LDA run on ordered CdTe0.75Se0.25 in P-43m, +1.5% biaxial strain in the (111) plane finished: minimum optical phonon frequency ω_min at the Γ point (imaginary modes negative) = 37.12 cm-1
MACE-MPA-0+D3(BJ) (machine-learned potential) run on HfSSe in P3m1, +1% biaxial strain in the (0001) plane finished: minimum optical phonon frequency ω_min at the Γ point (imaginary modes negative) = 123.9 cm-1
PET-OMat-S (machine-learned potential) run on Mg3Fe3As4 in P-43m (remark: not the ground state) finished: minimum optical phonon frequency ω_min at the Γ point (imaginary modes negative) = 84.34 cm-1
MACE-MPA-0 (machine-learned potential) run on LaYRu4As4 in C2/m finished: minimum optical phonon frequency ω_min at the Γ point (imaginary modes negative) = 51.22 cm-1
PBE+D3(BJ) run on HfCl4 in P2/c finished: minimum optical phonon frequency ω_min at the Γ point (imaginary modes negative) = 39.44 cm-1, mean clamped-ion dielectric constant = 3.241, long-wavelength refractive index n∞ averaged over polarisation directions = 1.800
PBEsol run on InAlCdO4 in R3m, on the lattice of InAlZnO4 finished: minimum optical phonon frequency ω_min at the Γ point (imaginary modes negative) = 54.05 cm-1, mean clamped-ion dielectric constant = 4.281, long-wavelength refractive index n∞ averaged over polarisation directions = 2.069
SevenNet-0+D3(BJ) (machine-learned potential) run on La2GeSiO7 in Cm finished: minimum optical phonon frequency ω_min at the Γ point (imaginary modes negative) = 55.19 cm-1
PET-OMat-S (machine-learned potential) run on ordered Mg0.5Zn0.5Se in R-3m, +2% uniaxial strain along [0001] finished: minimum optical phonon frequency ω_min at the Γ point (imaginary modes negative) = 39.07 cm-1
PET-MAD-S 1.6+D3(BJ) (machine-learned potential) run on InAl2As3 in I-4m2 finished: minimum optical phonon frequency ω_min at the Γ point (imaginary modes negative) = 66.95 cm-1
SevenNet-0+D3(BJ) (machine-learned potential) run on Bi2Sb2S3Te3 in R3m finished: minimum optical phonon frequency ω_min at the Γ point (imaginary modes negative) = 13.43 cm-1
SevenNet-l3i5 (machine-learned potential) run on ordered InGa0.5Al0.5S3 in P-6m2 finished: minimum optical phonon frequency ω_min at the Γ point (imaginary modes negative) = -96.46 cm-1
PBE+D3(BJ) run on BiAsSTe2 in R3m, on the lattice of BiSbSTe2 finished: minimum optical phonon frequency ω_min at the Γ point (imaginary modes negative) = 28.87 cm-1
PBEsol run on fluorite-type LuH2 in Fm-3m, +0.5% biaxial strain in the (111) plane finished: minimum optical phonon frequency ω_min at the Γ point (imaginary modes negative) = 985.3 cm-1
PET-OMAD-S (machine-learned potential) run on ordered K0.5Na0.5AlTe2 in I422 finished: minimum optical phonon frequency ω_min at the Γ point (imaginary modes negative) = 50.89 cm-1
PBEsol run on Sc2GaN3 in I4/mmm finished: minimum optical phonon frequency ω_min at the Γ point (imaginary modes negative) = 55.41 cm-1
PBEsol run on hexagonal diamond Si in P63/mmc, -1% uniaxial strain along [1-100] finished: minimum optical phonon frequency ω_min at the Γ point (imaginary modes negative) = 93.41 cm-1
r²SCAN run on YSc2N3 in C2/m, +0.5% biaxial strain in the (001) plane finished: minimum optical phonon frequency ω_min at the Γ point (imaginary modes negative) = 158.9 cm-1
SevenNet-l3i5 (machine-learned potential) run on Zn3PbSn2P6 in P-4m2 finished: minimum optical phonon frequency ω_min at the Γ point (imaginary modes negative) = 44.44 cm-1
MACE-MPA-0 (machine-learned potential) run on TaNbS5 in Imma finished: minimum optical phonon frequency ω_min at the Γ point (imaginary modes negative) = -115.3 cm-1
PBEsol run on AgCu2In in F-43m finished: minimum optical phonon frequency ω_min at the Γ point (imaginary modes negative) = 115.8 cm-1
PBE+SOC run on rutile SnO2 in P42/mnm, +1.5% shear strain between [100] and [001] finished: minimum optical phonon frequency ω_min at the Γ point (imaginary modes negative) = 109.3 cm-1
PBE run on LaMgBiSb in P4/nmm finished: minimum optical phonon frequency ω_min at the Γ point (imaginary modes negative) = 48.46 cm-1
PET-MAD-S 1.6 (machine-learned potential) run on MoP in P-6m2, at 10 GPa finished: minimum optical phonon frequency ω_min at the Γ point (imaginary modes negative) = 376.8 cm-1
MACE-MPA-0+D3(BJ) (machine-learned potential) run on YTiAl2O6 in I-42m finished: minimum optical phonon frequency ω_min at the Γ point (imaginary modes negative) = -271.5 cm-1